Sr2Cu3AgGe4 (space group P-4m2) was studied in DFT-r2SCAN, where its Cu 3d electron count per atom (filled states) equals 9.7, its mean energy of the filled copper 3d states measured from the Fermi level equals -3.24 eV, its Ag 4d electron count per atom (filled states) equals 9.7, its mean energy of the filled silver 4d states measured from the Fermi level equals -5.30 eV, its Ge 4s electron count per atom (filled states) equals 1.6 and its mean energy of the filled germanium 4s states measured from the Fermi level equals -8.37 eV.

monoclinic Ga2SeS2 (space group Cc) was studied in DFT-r2SCAN, where its Ga 4s electron count per atom (filled states) equals 1.0, its DOS-weighted average of E − E_VBM over occupied Ga 4s states equals -7.97 eV, its Ga 4p electron count per atom (filled states) equals 1.7, its Se 4p electron count per atom (filled states) equals 4.5, its DOS-weighted average of E − E_VBM over occupied Se 4p states equals -2.18 eV and its S 3p electron count per atom (filled states) equals 4.5.

Within DFT-r2SCAN, tetragonal Sc2Pt2Au (space group P4/mbm) is found to have a Sc 3d electron count per atom (filled states) of 1.8, a mean energy of the filled scandium 3d states measured from the Fermi level of -3.00 eV, a Pt 5d electron count per atom (filled states) of 9.1, a mean energy of the filled platinum 5d states measured from the Fermi level of -3.69 eV, an Au 5d electron count per atom (filled states) of 9.7 and a mean energy of the filled gold 5d states measured from the Fermi level of -4.53 eV.

rhombohedral Cs3Rb3VI8 (space group R-3m) was studied in r2SCAN+U+rVV10, where its Cs 5p electron count per atom (filled states) equals 6.0, its DOS-weighted average of E − E_VBM over occupied Cs 5p states equals -7.98 eV, its Rb 4p electron count per atom (filled states) equals 6.0, its DOS-weighted average of E − E_VBM over occupied Rb 4p states equals -10.44 eV, its V 3d electron count per atom (filled states) equals 3.6 and its DOS-weighted average of E − E_VBM over occupied V 3d states equals -0.53 eV.

pentlandite-type Co8PdS8 was studied in DFT-r2SCAN, where its Co 3d electron count per atom (filled states) equals 7.9, its mean energy of the filled cobalt 3d states measured from the Fermi level equals -2.25 eV, its Pd 4d electron count per atom (filled states) equals 8.9, its mean energy of the filled palladium 4d states measured from the Fermi level equals -3.81 eV, its S 3p electron count per atom (filled states) equals 4.5 and its mean energy of the filled sulfur 3p states measured from the Fermi level equals -5.69 eV.

monoclinic LiAcTeO5 (space group C2/c) was studied in DFT-r2SCAN, where its Te 5p electron count per atom (filled states) equals 1.2, its DOS-weighted average of E − E_VBM over occupied Te 5p states equals -5.09 eV, its O 2p electron count per atom (filled states) equals 5.0 and its DOS-weighted average of E − E_VBM over occupied O 2p states equals -1.97 eV.

Within r2SCAN+U, cubic Ac2CoMnO6 (space group Fm-3m) is found to have a Co 3d electron count per atom (filled states) of 7.1, a DOS-weighted average of E − E_VBM over occupied Co 3d states of -2.91 eV, a Mn 3d electron count per atom (filled states) of 4.8, a DOS-weighted average of E − E_VBM over occupied Mn 3d states of -4.32 eV, an Ac 6d electron count per atom (filled states) of 1.0 and a DOS-weighted average of E − E_VBM over occupied Ac 6d states of -3.46 eV.

orthorhombic C10H6F3N (space group P212121) was studied in r2SCAN+rVV10, where its F 2p electron count per atom (filled states) equals 5.1 and its DOS-weighted average of E − E_VBM over occupied F 2p states equals -5.87 eV.

Within r2SCAN+rVV10, monoclinic LiScIn2Br6 (space group P21/c) is found to have a Sc 3d electron count per atom (filled states) of 1.5, an In 5s electron count per atom (filled states) of 2.0, a DOS-weighted average of E − E_VBM over occupied In 5s states of -2.19 eV, an In 5p electron count per atom (filled states) of 0.8, a Br 4p electron count per atom (filled states) of 5.4 and a DOS-weighted average of E − E_VBM over occupied Br 4p states of -2.51 eV.

hexagonal BaYSi4N7 (space group P63mc) was studied in DFT-r2SCAN, where its Ba 5p electron count per atom (filled states) equals 5.9, its DOS-weighted average of E − E_VBM over occupied Ba 5p states equals -11.38 eV, its Y 4d electron count per atom (filled states) equals 1.3, its DOS-weighted average of E − E_VBM over occupied Y 4d states equals -3.02 eV, its Si 3p electron count per atom (filled states) equals 1.1 and its DOS-weighted average of E − E_VBM over occupied Si 3p states equals -4.85 eV.

rhombohedral NiAl2Se4 (space group R-3m) was studied in r2SCAN+rVV10, where its Ni 3d electron count per atom (filled states) equals 8.5, its DOS-weighted average of E − E_VBM over occupied Ni 3d states equals -2.24 eV, its Al 3p electron count per atom (filled states) equals 1.7, its Se 4p electron count per atom (filled states) equals 4.6 and its DOS-weighted average of E − E_VBM over occupied Se 4p states equals -3.51 eV.

tetragonal ordered Hf0.5Zr1.5Ni (space group P4mm) was studied in DFT-r2SCAN, where its Hf 5d electron count per atom (filled states) equals 3.1, its mean energy of the filled hafnium 5d states measured from the Fermi level equals -1.89 eV, its Zr 4d electron count per atom (filled states) equals 3.2, its mean energy of the filled zirconium 4d states measured from the Fermi level equals -1.73 eV, its Ni 3d electron count per atom (filled states) equals 8.8 and its mean energy of the filled nickel 3d states measured from the Fermi level equals -2.23 eV.

rhombohedral CoCrO3 (space group R-3) was studied in r2SCAN+U, where its Co 3d electron count per atom (filled states) equals 7.1, its DOS-weighted average of E − E_VBM over occupied Co 3d states equals -2.51 eV, its Cr 3d electron count per atom (filled states) equals 4.1, its DOS-weighted average of E − E_VBM over occupied Cr 3d states equals -2.20 eV, its O 2p electron count per atom (filled states) equals 5.0 and its DOS-weighted average of E − E_VBM over occupied O 2p states equals -3.82 eV.

Within DFT-r2SCAN, tetragonal Au4Zn3Ga (space group I4/mmm) is found to have a Ga 4p electron count per atom (filled states) of 2.9 and a mean energy of the filled gallium 4p states measured from the Fermi level of -4.43 eV.

Within DFT-r2SCAN, hexagonal La2Au6Si3 (space group P-62m) is found to have a La 5d electron count per atom (filled states) of 2.2, a mean energy of the filled lanthanum 5d states measured from the Fermi level of -3.11 eV, a La 4f electron count per atom (filled states) of 0.2, a mean energy of the filled lanthanum 4f states measured from the Fermi level of -2.40 eV, an Au 5d electron count per atom (filled states) of 9.6 and a mean energy of the filled gold 5d states measured from the Fermi level of -5.20 eV.

Within DFT-r2SCAN, orthorhombic strontium metatantalate (space group Pnma) is found to have a Ta 5d electron count per atom (filled states) of 2.3, a DOS-weighted average of E − E_VBM over occupied Ta 5d states of -3.45 eV, an O 2p electron count per atom (filled states) of 5.0 and a DOS-weighted average of E − E_VBM over occupied O 2p states of -2.03 eV.